Simulation summary

## cyclo[C(CHCHO)CHCHCHCH]_ad + O_ad → cyclo[C(CHCO)CHCHCHCH]_ad + OH_ad on the (100) surface of Rh
harmonic transition-state theory on r2SCAN+rVV10//rev-vdW-DF2 results
remark: the same calculation in rev-vdW-DF2 missed its lab check on barriers
log10 of the forward rate constant in s⁻¹ (200 °C, per site at unit coverages): 0.9
log10 of the forward rate constant in s⁻¹ (300 °C, per site at unit coverages): 2.9
log10 of the forward rate constant in s⁻¹ (400 °C, per site at unit coverages): 4.3
log10 of the backward rate constant in s⁻¹ (300 °C, per site at unit coverages): 2.1

## reaction Ru(CH2CHCHCH2)(PhEt)* → Ru(CH2CHCHCH)(PhEt)* + H* on Ru(0001) precovered with 5.0 O per nm², 1.59 nm² cell, PhEt: ethylbenzene
harmonic transition-state theory on optB88-vdW//rev-vdW-DF2 results
remark: the same calculation in rev-vdW-DF2 missed its lab check on clean surfaces' barriers; a pose with a barely broken bond is lower; an adsorbed state may be short-lived; may be too fast, as any rise to the separated fragments isn't counted
log10 of the forward rate constant in s⁻¹ (200 °C): 6.4
log10 of the forward rate constant in s⁻¹ (300 °C): 7.6
log10 of the forward rate constant in s⁻¹ (400 °C): 8.4

## reaction Ir(MeCp)(cod)* → Ir(cod)* + (MeCp)* on Ir(211) precovered with 7.7 CO per nm², 1.82 nm² cell, cod: 1,5-cyclooctadiene
harmonic transition-state theory on RPBE//rev-vdW-DF2 results
remark: no saddle, and the path may rise further; may be too fast, as any rise to the separated fragments isn't counted; the reactant is unbound in this method, so this means little
log10 of the forward rate constant in s⁻¹ (200 °C): -29.6
log10 of the forward rate constant in s⁻¹ (300 °C): -22.5
log10 of the forward rate constant in s⁻¹ (400 °C): -17.6